DFT results

crystal, symmetry, system, functional, remark, result
osmium, #194, "freestanding (0001) thin film (t = 1.08 nm), 5 atomic layers, with 7.7 H atoms/nm² adsorbed in an ordered layer on the top face, 300 K, current along [11-20]", PBEsol on rescaled r2SCAN geometries, not checked against measurements, ballistic conductance per width (Fermi level shifted by -0.2 eV) 16.7 G₀/nm; ballistic conductance per width (Fermi level shifted by -0.1 eV) 18.0 G₀/nm; ballistic conductance per width (Fermi level shifted by +0.1 eV) 18.4 G₀/nm; ballistic conductance per width (Fermi level shifted by +0.2 eV) 18.8 G₀/nm
gaseous TaF4(NiPr2), -, name: (diisopropylamido)tetrafluorotantalum, ωB97M-V//ωB97X-D3(BJ), not checked against measurements; the ion is at best metastable, adiabatic ionization energy 8.42 eV
aluminum nitride, #186, "cleavage fracture on a (10-10) plane decorated with Sb_N substitutional defects, wurtzite structure, 1.62 Sb per nm² or 1 per 4 primitive cells of the plane, neutral cell, cut between atomic planes 1.79 Å apart, with Al and N outermost on both sides", DFT-r2SCAN, on a k-mesh that may miss the band edges, computed band gap (at a rigid opening of 0.25 Å) 2.73 eV; computed band gap (at a rigid opening of 0.45 Å) 2.38 eV; computed band gap (at a rigid opening of 0.65 Å) 2.02 eV; computed band gap (at a rigid opening of 0.9 Å) 1.59 eV; computed band gap (at a rigid opening of 1.4 Å) 0.97 eV; computed band gap (at a rigid opening of 2.2 Å) 0.53 eV
ordered AlSb0.75As0.25, #215, "Sr-on-Al substitution, an ordered alloy", DD-RSH-CAM, this method missed its lab check on levels, zero phonon line (electron capture at charge 0) 0.99 eV; relaxation energy (electron capture at charge 0) 0.20 eV; mean phonon energy (electron capture at charge 0) 20 meV; classical barrier to nonradiative capture (electron capture at charge 0) 0.80 eV; emission peak if radiative (electron capture at charge 0) 0.79 eV; emission width at 300 K (electron capture at charge 0) 0.24 eV
reaction Mo((CH3)3CN)2Cl2* → Mo(CH3C(CH2)(CH3)N)((CH3)3CN)Cl2* + H* on Mo(110) precovered with 9.1 CO per nm², -, 1.75 nm² cell, rev-vdW-DF2, "this method missed its lab check on clean surfaces' barriers; the surface itself rearranges; the layer rearranges into a higher form than its reference, and a lower one may exist", "energy of the transition state less that on the clean surface, both relative to the gas 3.20 eV"
Zn on Hf's site near the interface of amorphous HfO2 on amorphous InGaZnO4, -, "0.5 Å into the amorphous HfO2 from interface 2, at a site bonded to 8 O", DFT-HSE06, one site in one model, "net spin moment (charge state -1) 1 μB; length of the Zn atom's shortest bond, to O (charge state -1) 1.989 Å; intrinsic atomic orbital (IAO) charge of the Zn atom (charge state -1) 1.52 e; largest Hirshfeld spin of one atom, on O (charge state -1) 0.54 μB"
bare (0001)-oriented α-Al2O3 substrate, -, "reaction WF5* → WF4* + F* (further dissociation; following WF6 → WF5* + F*; the grafted W is bonded to three O of the surface), 1.37 nm² cell", rev-vdW-DF2//r2SCAN+rVV10, not checked against measurements; the starting surface has a lower form, "reaction energy -0.45 eV; reaction energy (to the product, at the best site found) -1.11 eV"
amorphous Ta3N5, -, "reaction Ta-N + CH3OH → Ta-OCH3 + H-N of one molecule with one Ta-N bond, at one 2.09 Å bond picked as typical, with the attacked Ta bonded to 5 N, and the leaving N to 4 Ta at angles of 97°, 99° and 148° to the bond, before the molecule comes", r2SCAN+rVV10, a learned potential made the glass, Bader charge of the attacked Ta 2.53 e; Bader charge of the leaving N -1.60 e
hydroxylated (-111) surface of monoclinic ZrO2 with 4.5 bridging OH groups per nm², -, "surface O atom (bonded to 3 Zr, and to Ti of the adsorbate; 1.0 Å below the adsorbate-free surface's top heavy atom) beside the adsorbed product of the step O-H* + Ti(NMe2)4 → O-Ti(NMe2)3* + HNMe2, coverage 0.75 per nm²", PBEsol ΔSCF on r2SCAN+rVV10 geometries, "its lab check passed, but had no case like this; the product may have lower forms", "core-level O 1s binding energy (from the vacuum level of the adsorbate-free surface, calibrated to one measured line) 534.66 eV; core-level O 1s binding-energy shift (relative to the substrate's own line) -0.17 eV"
α-cristobalite SiO2(101) with a single-silanol surface concentration of 4.9 × 10¹⁴ cm⁻², -, "reaction O-SiHCl2* + OH → O-SiCl2(OH)* + H (ligand's substitution by a radical; following O-H* + SiHCl3 → O-SiHCl2* + HCl; the grafted Si is bonded to one O of the surface), 1.63 nm² cell", rev-vdW-DF2//r2SCAN+rVV10, not checked against measurements, reaction energy (from the separated reactants to the separated products) -1.87 eV
"hydroxylated β-Ga2O3(010), with 5.8 terminal OH and 5.8 bridging OH per nm²", -, "reaction O-H* + SiH3(NiPr2) → O-SiH3* + HNiPr2 (first ligand exchange), 1.37 nm² cell", HSE06-D3(BJ)//r2SCAN+rVV10, not checked against measurements; other bonds change too, "reaction energy (from the separated reactants to the separated products) -0.71 eV; reaction energy (from the separated reactants to the adsorbed products, before desorption) -1.24 eV; desorption energy of the gaseous product 0.53 eV"
a-InGaZnO (In:Ga:Zn = 3:2:1), -, "O atom (of a hydroxyl; neighbours Zn at 2.04 Å (which has 5 O), Zn at 2.15 Å (3 O), In at 2.51 Å (6 O); H at 0.993 Å; 0.99 Å from the defect) at interstitial H (charge -1; as a hydroxyl; nearest metals Zn at 2.2 Å, Zn at 2.4 Å, Zn at 2.5 Å, In at 3.0 Å and In at 3.1 Å)", LAK ΔSCF on r2SCAN geometries, "a learned potential made the glass; the structure isn't a minimum in HSE06; it may ionize in a larger cell; metals trap two of the electrons, and in HSE06 such forms are almost never as stable as charge +1; without the cell's charged background, about 0.2 eV higher per unit of positive charge", core-level O 1s binding-energy shift (relative to its element's mean in the defect-free film) 0.60 eV
InGaZnO4 in the amorphous state, -, "Zn atom (neighbours O at 1.98, 2.04, 2.11 and 2.14 Å; H at 1.69 Å; nearest metal In at 2.89 Å; 1.69 Å from the defect) at an O vacancy holding one H (charge -1; as H on metal; the missing O was bonded to 3 In and 1 Zn; nearest metals In at 2.1 Å, In at 2.1 Å, In at 2.4 Å, Zn at 2.4 Å and Zn at 3.0 Å)", HSE06 on r2SCAN geometries, "such values missed their lab check; a learned potential made the glass; it may ionize in a larger cell; metals trap two of the electrons, and in HSE06 such forms are almost never as stable as charge +1", quadrupole coupling C_Q of ⁶⁷Zn 13.3 MHz; field-gradient asymmetry η 0.83
4H-silicon carbide, #186, "Cl-N pair (Cl(C)–N(C)), in its lowest form at each charge", DD-r2SCAN, not checked against measurements, "lowest principal value of the elastic dipole (positive if it expands the crystal) (charge +2, Fermi level at the valence band top) 3.7 eV; middle principal value of the elastic dipole (positive if it expands the crystal) (charge +2, Fermi level at the valence band top) 13.0 eV; highest principal value of the elastic dipole (positive if it expands the crystal) (charge +2, Fermi level at the valence band top) 34.3 eV"
reaction Si3H8* → SiH3SiH2* + SiH3* on Si-terminated PtSi(011) (axes b < a < c) precovered with 5.1 F per nm², -, 1.58 nm² cell, r2SCAN+rVV10//rev-vdW-DF2, not checked against measurements; it may split as it lands, reaction energy (each species adsorbed separately) -0.43 eV
otherwise chlorine-saturated 2×1 germanium (001) surface, -, "band of the antisymmetric deformation of SiH3 bonded to Ge (2 modes per cell) at the reacting site after the step SiH4(g) → SiH3* + H* (at the two atoms of one dimer (bare Ge and bare Ge)), 2.6 nm² cell", DFT-PBEsol, "not checked against measurements; the product may have lower forms; rough, from few k-points", "infrared intensity (per cell, summed over both in-plane directions) 120 km/mol"
F-modified W(110) (7.1 F nm⁻² added to the bare surface), -, "recoil ejection of W from the surface, kick along the outward normal to the W atom, which has 10 W-W and 2 W-F bonds to the surface and lies 1.55 Å below the highest atom, 0.85 nm² cell at 0 K, one trajectory after a recoil of 11.98 eV, the departing fragment being the kicked atoms with any ligands that hung on them, less any that have broken away", r2SCAN molecular dynamics, -, greatest force pulling the departing fragment back 6.53 eV/Å; rise of the departing fragment at the greatest force 0.63 Å
clean (110) surface of InAs, -, "etch step *InBr2 + Br2(g) → *InBr2-Br + Br (on 1 As), where Br is shared with In (Br2 splitting its Br-Br bond; once the site has reacted with 2 Br2), 1.57 nm² cell", transition-state theory on HSE06-D3(BJ)//r2SCAN+rVV10, not checked against measurements; a higher saddle may lie on the way; a lower path may exist; the saddle covers only a later part of the step; the saddle may be that of another motion, "log10 of the rate constant of crossing the barrier in s⁻¹ (from the start of the path, 25 °C) 4.7; log10 of the rate constant of crossing the barrier in s⁻¹ (from the start of the path, 250 °C) 8.0; log10 of the rate constant of crossing the barrier in s⁻¹ (from the start of the path, 600 °C) 9.7"
reaction HfH(cyclo[CCHCHCHCH])Cp(NH)Cl* → HfH(cyclo[CCHCHCHCH])Cp(NH)* + Cl* on Hf/N-terminated HfN(100), -, -, rev-vdW-DF2, this method puts whole depositions too far uphill, reaction energy (each species adsorbed separately) -0.09 eV
monoclinic hafnia, -, "Nb-vacancy pair (Nb(Hf)–V(O)), charge -3, spin 1, on the O site with 3 Hf at a mean 2.08 Å, about C1 symmetry, nucleus: O with 2 Hf at 1.99 to 2.06 Å and 1 Nb at 2.10 Å, 2.1 Å from the atom with the most spin", PBEsol on HSE06 geometries, the ground state is unsure, isotropic ¹⁷O hyperfine coupling a 3.44 MHz; axial ¹⁷O hyperfine coupling b (A∥ = a + 2b) 1.37 MHz; quadrupole coupling eQVzz/h of ¹⁷O -1.09 MHz; net spin on the atom (in its Voronoi cell) 0.084 electrons
Si dangling bond (backed by three O) with added O near the interface of SiO2 on Si0.75Ge0.25(110) strained to Si, -, 4.3 Å into the amorphous SiO2 from interface 2, TASK, one site in one model; one charge is only metastable; a lower structure may be missing; the same calculation in HSE06 missed its lab check, transition level above valence band of Si0.75Ge0.25 (0/-1) -0.64 eV
rhombohedral perovskite LAO, -, "Sn-on-Al substitution, charge -1, atom: Al with 6 O at 1.79 to 1.94 Å, 3.7 Å from the defect", PBEsol ΔSCF on r2SCAN geometries, "such values missed their lab check, which had only other elements", core-level Al 2p binding-energy shift (relative to the perfect crystal) -0.37 eV
HfZrO4, Pc, "Al on Hf's site next to La on Hf's site, polar orthorhombic phase, Hf and Zr in alternate (001) planes, charge -1, spin 1/2, about C1 symmetry, nucleus: La with 8 O at 2.21 to 2.95 Å, part of the defect, 2.6 Å from the atom with the most spin", PBEsol on HSE06 geometries, this charge is never the stable one; the isotropic part lacks core polarization, isotropic ¹³⁹La hyperfine coupling a 29.9 MHz; axial ¹³⁹La hyperfine coupling b (A∥ = a + 2b) 18.0 MHz
a-InGaZnO (In:Ga:Zn = 10:1:1), -, "In atom (bonded to 5 O; 3.70 Å from the defect) at an O vacancy holding one H (charge +1; as H on metal; the missing O was bonded to 3 In and 1 Ga; nearest metals Ga at 1.9 Å, In at 2.3 Å, In at 2.5 Å, In at 2.8 Å and In at 3.5 Å)", HSE06 on r2SCAN geometries, "such values missed their lab check, which had only other elements; a learned potential made the glass", quadrupole coupling C_Q of ¹¹⁵In 190 MHz
silicon, -, "Cu interstitial, charge 0, spin 1/2, about Td symmetry, nucleus: Si with 4 Si at 2.35 to 2.36 Å, 9.73 Å from the atom with the most spin, mean of 12 alike", r2SCAN on HSE06 geometries, probably depends on the cell's size, net spin on the atom (in its Voronoi cell) 0.005 electrons
zinc-blende boron phosphide, #216, "Ba-on-B substitution, with the pure elements as reservoirs", rev-vdW-DF2 with HSE06 band edges, not converged with the cell's size; not checked against measurements, formation energy with Fermi level in mid gap 8.67 eV; most stable charge with Fermi level in mid gap 0.00 e
the aqueous oxidation of the Si-H bond of Si(SiH3)F2-H (a cluster model of silicon) by peracetic acid with HF, -, "3 further explicit waters, etchant at 1 mol/L, its parts already together, multistep oxidation", r2SCAN-D4/SMD//B3LYP-D4, this method missed its lab check, "Gibbs energy barrier at 25 °C (largest rise from the reactants or any minimum reached first) 26.9 kJ/mol; log10 of the Eyring rate per bond in s⁻¹ (25 °C, 1 mol/L of preassociated etchant) 8.1"
reaction Ni(CH2CHCH2)(Cp)* → Ni(Cp)* + CH2CHCH2* on Ni-terminated δ-Ni2Si(100) (axes b < a < c) precovered with 3.8 Cl per nm², -, 1.05 nm² cell, optB88-vdW//rev-vdW-DF2, "the same calculation in rev-vdW-DF2 missed its lab check on clean surfaces' barriers; the layer rearranges into a higher form than its reference, and a lower one may exist; the barrier may be too high, as the path starts above the reactants' lowest state", activation barrier from the adsorbed reactant 0.41 eV
the aqueous oxidation of the Ge-H bond of GeH(SiH3)2-H (a cluster model of SiGe) by H2SO5, -, "3 further explicit waters, etchant at 1 mol/L, its parts already together, one-step oxidation", ωB97M-V/C-PCM//B3LYP-D4, "this method missed its lab check; B3LYP-D4 and ωB97M-V disagree, so the saddle may be misplaced; probably too high, as this functional overestimates saddles with a long O-O bond; ωB97M-V's barriers for Ge and SiGe are far above those from measured etch rates", "Gibbs energy barrier at 25 °C (largest rise from the reactants or any minimum reached first) 144.3 kJ/mol; log10 of the Eyring rate per bond in s⁻¹ (25 °C, 1 mol/L of preassociated etchant) -12.5"
a-InGaZnO (In:Ga:Zn = 1:4:1), -, "Ga atom (bonded to 5 O; to 6 O without the defect; 2.34 Å from the defect) at an O vacancy holding one H (charge +1; as H on metal; the missing O was bonded to 1 In, 2 Ga and 1 Zn; nearest metals Ga at 1.8 Å, Zn at 2.1 Å, Ga at 2.3 Å, In at 2.4 Å and Ga at 3.5 Å)", DFT-r2SCAN, such values missed their lab check; a learned potential made the glass, quadrupole coupling C_Q of ⁷¹Ga 18.1 MHz; field-gradient asymmetry η 0.35
amorphous In-Ga oxide (In:Ga = 2:1), -, "In atom (bonded to 6 O; 3.53 Å from the defect) at an O vacancy with one H 2.6 Å away (charge -1; as H on metal; the missing O was bonded to 2 In and 1 Ga; the metals nearest to the vacant site are In at 1.4 Å, In at 1.9 Å, Ga at 2.2 Å, In at 3.4 Å and In at 3.4 Å)", HSE06 on r2SCAN geometries, "such values missed their lab check, which had only other elements; a learned potential made the glass; metals trap two of the electrons, and in HSE06 such forms are almost never as stable as charge +1", quadrupole coupling C_Q of ¹¹⁵In -94 MHz
a-InGaZnO (In:Ga:Zn = 2:1:2), -, "O atom (bonded to 2 In and 1 Zn; 2.73 Å from the defect) at an O vacancy holding two H (charge 0; as two H on metals; the missing O was bonded to 3 In and 1 Zn; nearest metals In at 2.0 Å, Zn at 2.1 Å, In at 2.2 Å, In at 2.3 Å and Zn at 3.6 Å)", LAK on r2SCAN geometries, such values missed their lab check; a learned potential made the glass, quadrupole coupling C_Q of ¹⁷O 2.64 MHz